We ran DFT (r2SCAN) on ZnAlGaSe4 in I-4 and found that its harmonic average of the effective mass of holes over crystal directions is 0.404 mₑ, its polycrystalline shear modulus in the Voigt-Reuss-Hill approximation is 27.33 GPa, its Hill-averaged Young's modulus is 68.03 GPa, its c11 is 65.12 GPa, its c12 is 30.38 GPa and its c13 is 34.74 GPa.

We ran DFT-LDA on ordered In0.6Al0.4As in Imm2 and found that its harmonic average of the effective mass of holes over crystal directions is 0.068 mₑ.

When ordered ZnGeAs0.5P1.5 in C2 is calculated with DFT (r2SCAN), the harmonic average of the effective mass of holes over crystal directions is 0.210 mₑ and the energy of mixing ΔE_mix (reference states: ZnGeAs2 and ZnGeP2, both in space group I-42d) is 3.896 meV/atom.

We ran DFT (PBE) on YScTa2O8 in P2 (remark: doubtful) and found that its harmonic average of the effective mass of holes over crystal directions is 2.801 mₑ.

We ran DFT (r2SCAN) on HfGeSn4N8 in Pm (remark: doubtful) and found that its harmonic average of the effective mass of holes over crystal directions is 1.596 mₑ.

When a two-dimensional structure of ordered Zr0.5Ti0.5NCl in Pmm2 (2-layer stack) is calculated with PBE+D3(BJ), the harmonic average of the effective mass of holes over crystal directions is 0.320 mₑ.

We ran PBE+D3(BJ) on a two-dimensional structure of 3R-molybdenum disulfide (4-layer stack) and found that its harmonic average of the effective mass of holes over crystal directions is 0.688 mₑ.

We ran DFT (PBEsol) on scandium niobate (ScNbO4) in Pc and found that its harmonic average of the effective mass of holes over crystal directions is 3.562 mₑ.

When a two-dimensional structure of PtSnMoSe6 in R3 (2-layer stack) is calculated with DFT-LDA (remark: doubtful: the cells may differ in a second way, such as a distortion that only some of them made, so their differences needn't come from the stated change), the harmonic average of the effective mass of holes over crystal directions is 0.954 mₑ.

When a two-dimensional structure of GaTeCl in Pnnm (2-layer stack) is calculated with r2SCAN+D3(BJ), the harmonic average of the effective mass of holes over crystal directions is 0.323 mₑ.

When a two-dimensional structure of MgSn3O4 in I4mm (1L nanosheet) is calculated with DFT-LDA, the harmonic average of the effective mass of holes over crystal directions is 2.986 mₑ.

When BiSbSTe2 in R3m is calculated with PBE+D3(BJ), the harmonic average of the effective mass of holes over crystal directions is 0.165 mₑ, the polycrystalline shear modulus in the Voigt-Reuss-Hill approximation is 24.04 GPa, the Hill-averaged Young's modulus is 60.16 GPa, the c11 is 81.17 GPa and the c12 is 25.84 GPa.

We ran RPBE on Al4AsP3 in P-43m and found that its harmonic average of the effective mass of holes over crystal directions is 0.319 mₑ.

We ran MS2 on germanane (germanium monohydride) in P-3m1 and found that its harmonic average of the effective mass of holes over crystal directions is 0.159 mₑ.

We ran PBE+D3(BJ) on Hf2TiS6 in C2/m and found that its harmonic average of the effective mass of holes over crystal directions is 0.557 mₑ.

We ran DFT (PBE) on InGaScAlO6 in R3 and found that its harmonic average of the effective mass of holes over crystal directions is 1.645 mₑ.

We ran PBE+D3(BJ) on Al2PAs in R3m and found that its harmonic average of the effective mass of holes over crystal directions is 0.284 mₑ, its polycrystalline shear modulus in the Voigt-Reuss-Hill approximation is 44.91 GPa, its Hill-averaged Young's modulus is 113.4 GPa, its c11 is 148.4 GPa and its c12 is 49.90 GPa.

When BiSbI6 in P312 is calculated with r2SCAN+D3(BJ), the harmonic average of the effective mass of holes over crystal directions is 1.128 mₑ.

We ran DFT (r2SCAN) on ordered Sc0.6In0.2Ga0.2N in Cm and found that its harmonic average of the effective mass of holes over crystal directions is 0.480 mₑ.

We ran DFT (PBEsol) on ordered In0.5GaAl0.5O3 in Cm and found that its harmonic average of the effective mass of holes over crystal directions is 2.842 mₑ and its largest normal-mode wavenumber at the simulation cell's Brillouin-zone center is 728.1 1/cm.

When ordered ScGa0.5Al0.5S3 in Cm is calculated with DFT (PBEsol), the harmonic average of the effective mass of holes over crystal directions is 0.531 mₑ.

We ran PBE+D3(BJ) on Cs2CdCl3F in I4mm (remark: doubtful) and found that its harmonic average of the effective mass of holes over crystal directions is 1.764 mₑ.

We ran vdW-DF-cx on ScAlInN3 in Cc and found that its harmonic average of the effective mass of holes over crystal directions is 1.032 mₑ.

When ScInGa2O6 in R3 is calculated with DFT (PBEsol) (remark: doubtful), the harmonic average of the effective mass of holes over crystal directions is 1.903 mₑ.

When Cd2HgCl6 in C2/m is calculated with PBE+D3(BJ) (remark: doubtful), the harmonic average of the effective mass of holes over crystal directions is 1.605 mₑ.

We ran DFT (PBE) on ScInN2 in C2 (remark: doubtful) and found that its harmonic average of the effective mass of holes over crystal directions is 1.518 mₑ.

When VCoSi in F-43m is calculated with DFT (r2SCAN) (remark: doubtful), the harmonic average of the effective mass of holes over crystal directions is 0.727 mₑ.

We ran DFT (PBE) on NaCaLaI6 in P312 and found that its harmonic average of the effective mass of holes over crystal directions is 0.871 mₑ, its polycrystalline shear modulus in the Voigt-Reuss-Hill approximation is 7.11 GPa, its Hill-averaged Young's modulus is 18.64 GPa, its c11 is 24.40 GPa and its c12 is 12.09 GPa.

We ran LAK on KTlTiF6 in P3m1 (remark: doubtful) and found that its harmonic average of the effective mass of holes over crystal directions is 2.129 mₑ.

When Cs2SnPbCl3Br3 in Pm is calculated with SCAN, the harmonic average of the effective mass of holes over crystal directions is 0.217 mₑ.

We ran PBE+D3(BJ) on a two-dimensional structure of scandium(III) telluride (Sc2Te3) in R-3m (1L nanosheet) and found that its harmonic average of the effective mass of holes over crystal directions is 0.160 mₑ.

When yttrium oxytelluride (Y2O2Te) in I4/mmm is calculated with DFT (PBEsol), the harmonic average of the effective mass of holes over crystal directions is 0.406 mₑ.